Task: estimate the PET-OMat-S (machine-learned potential) result for TaCuZn2 in P4mm.
Answer: wavenumber of the lowest-lying optical phonon at the Brillouin zone centre (negative if imaginary) 102.8 cm⁻¹

Task: estimate the MACE-MPA-0 (machine-learned potential) result for Ni2Co7Ir in #12.
Answer: wavenumber of the lowest-lying optical phonon at the Brillouin zone centre (negative if imaginary) 88.87 cm⁻¹

Task: estimate the MACE-MPA-0 (machine-learned potential) result for Sc3PdGe3 in C2/m.
Answer: wavenumber of the lowest-lying optical phonon at the Brillouin zone centre (negative if imaginary) 60.29 cm⁻¹

Task: estimate the DFT (PBEsol) result for AlCoLa2O6 in #148.
Answer: wavenumber of the lowest-lying optical phonon at the Brillouin zone centre (negative if imaginary) 55.04 cm⁻¹

Q: What does PET-OMat-S (machine-learned potential) give for IrMnTiGe in #216?
A: The wavenumber of the lowest-lying optical phonon at the Brillouin zone centre (negative if imaginary) is 194.7 cm⁻¹.

Q: What does MACE-MPA-0 (machine-learned potential) give for RuNb2 in #139?
A: The wavenumber of the lowest-lying optical phonon at the Brillouin zone centre (negative if imaginary) is 144.9 cm⁻¹.

Q: What does PET-OMat-S (machine-learned potential) give for Sc3CAs in Cmcm?
A: The wavenumber of the lowest-lying optical phonon at the Brillouin zone centre (negative if imaginary) is 125.8 cm⁻¹.

Q: What does PET-MAD-S 1.6 (machine-learned potential) give for In3AgRh2La3 in #189?
A: The wavenumber of the lowest-lying optical phonon at the Brillouin zone centre (negative if imaginary) is 51.98 cm⁻¹.

Q: What does PET-MAD-S 1.6 (machine-learned potential) give for La2BaSe3 in #164?
A: The wavenumber of the lowest-lying optical phonon at the Brillouin zone centre (negative if imaginary) is 71.02 cm⁻¹.

Task: estimate the DFT (PBEsol) result for GaCuNiLa in #160.
Answer: wavenumber of the lowest-lying optical phonon at the Brillouin zone centre (negative if imaginary) 85.77 cm⁻¹

Q: What does DFT (PBEsol) give for Ag4Pd5Pt in #123?
A: The wavenumber of the lowest-lying optical phonon at the Brillouin zone centre (negative if imaginary) is 38.78 cm⁻¹.

Q: What does SevenNet-0 (machine-learned potential) give for MoW2Nb2Ta in #38?
A: The wavenumber of the lowest-lying optical phonon at the Brillouin zone centre (negative if imaginary) is 71.43 cm⁻¹.

Task: estimate the PET-OMat-S (machine-learned potential) result for AuZr3Hf3Sb2 in #189.
Answer: wavenumber of the lowest-lying optical phonon at the Brillouin zone centre (negative if imaginary) 79.73 cm⁻¹

Task: estimate the DFT (PBEsol) result for IrHf2Si2 in #127.
Answer: wavenumber of the lowest-lying optical phonon at the Brillouin zone centre (negative if imaginary) 89.92 cm⁻¹

Q: What does PET-OMat-S (machine-learned potential) give for Mg2CaBa3 in #123?
A: The wavenumber of the lowest-lying optical phonon at the Brillouin zone centre (negative if imaginary) is 38.43 cm⁻¹.

Task: estimate the PET-OMat-S (machine-learned potential) result for Zr2ZnIn in I4/mmm.
Answer: wavenumber of the lowest-lying optical phonon at the Brillouin zone centre (negative if imaginary) 125.5 cm⁻¹

Task: estimate the SevenNet-l3i5 (machine-learned potential) result for Zr8N3O2 in #12.
Answer: wavenumber of the lowest-lying optical phonon at the Brillouin zone centre (negative if imaginary) 98.97 cm⁻¹

Q: What does DFT (PBEsol) give for NiLa2S in #63?
A: The wavenumber of the lowest-lying optical phonon at the Brillouin zone centre (negative if imaginary) is 44.30 cm⁻¹.

Task: estimate the DFT (PBEsol) result for Al5CoTaTi3 in #99.
Answer: wavenumber of the lowest-lying optical phonon at the Brillouin zone centre (negative if imaginary) 67.95 cm⁻¹

Q: What does PET-OMat-S (machine-learned potential) give for AlCoY2 in #123?
A: The wavenumber of the lowest-lying optical phonon at the Brillouin zone centre (negative if imaginary) is 102.5 cm⁻¹.

Q: What does DFT (PBEsol) give for Co2NbMg in #123?
A: The wavenumber of the lowest-lying optical phonon at the Brillouin zone centre (negative if imaginary) is 158.7 cm⁻¹.

Q: What does PET-OMat-S (machine-learned potential) give for ZnAuMg2Ba in #107?
A: The wavenumber of the lowest-lying optical phonon at the Brillouin zone centre (negative if imaginary) is 68.52 cm⁻¹.

Task: estimate the DFT (PBEsol) result for Ga2CuSc in #63.
Answer: wavenumber of the lowest-lying optical phonon at the Brillouin zone centre (negative if imaginary) 83.27 cm⁻¹

Task: estimate the DFT-LDA result for Al2InPSb2 in #156.
Answer: wavenumber of the lowest-lying optical phonon at the Brillouin zone centre (negative if imaginary) 37.58 cm⁻¹

Q: What does MACE-MPA-0 (machine-learned potential) give for Ti12Zr6O in #166?
A: The wavenumber of the lowest-lying optical phonon at the Brillouin zone centre (negative if imaginary) is 79.62 cm⁻¹.

Task: estimate the DFT (PBEsol) result for Pb4SnS5 in C2/m.
Answer: wavenumber of the lowest-lying optical phonon at the Brillouin zone centre (negative if imaginary) 44.56 cm⁻¹

Q: What does PET-OMat-S (machine-learned potential) give for Zn4CdS2Te3 in #8?
A: The wavenumber of the lowest-lying optical phonon at the Brillouin zone centre (negative if imaginary) is 45.44 cm⁻¹.

Q: What does EAM (force field) give for Ni3Pt2Co2 in #139?
A: The wavenumber of the lowest-lying optical phonon at the Brillouin zone centre (negative if imaginary) is 69.45 cm⁻¹.

Task: estimate the MEAM (force field) result for V7Ti5 in #164.
Answer: wavenumber of the lowest-lying optical phonon at the Brillouin zone centre (negative if imaginary) 108.9 cm⁻¹

Q: What does DFT (PBEsol) give for Ga4NAs2Sb in #121?
A: The wavenumber of the lowest-lying optical phonon at the Brillouin zone centre (negative if imaginary) is 74.67 cm⁻¹.

Q: What does rigid-ion Morse (force field) give for AlFeCu2O4 in #164?
A: The wavenumber of the lowest-lying optical phonon at the Brillouin zone centre (negative if imaginary) is -76.26 cm⁻¹.

Q: What does DFT (PBEsol) give for Ru6TaHf5 in #71?
A: The wavenumber of the lowest-lying optical phonon at the Brillouin zone centre (negative if imaginary) is 95.35 cm⁻¹.